Calculated properties

ordered In$_{0.5}$Ga$_{0.5}$Se, cadmium-for-indium substitution in a sheet, substitution level 1/9
functional: DFT (PBEsol)
remark: doubtful
net spin moment of the cell: 0.500 μB
largest spin moment on one atom: 0.039 μB

SrAuSi3 in I4mm, (100) surface, 6.6 Å film
functional: BLYP
remark: doubtful: it includes the strain energy of another functional's geometry
surface energy: 0.32 J/m²

ordered InTe$_{0.5}$Se$_{0.25}$S$_{0.25}$, 2D sheet
functional: hybrid DFT (HSE06)
calculated band gap: 1.96 eV

CoRu in P4/mmm, copper-for-ruthenium substitution, substitution level 1/16
functional: DFT (PBEsol)
density of states within about 0.4 eV of the Fermi level: 1.434 states/eV per atom
spin polarisation near the Fermi level: 0.41 %
largest spin moment on one atom: 0.375 μB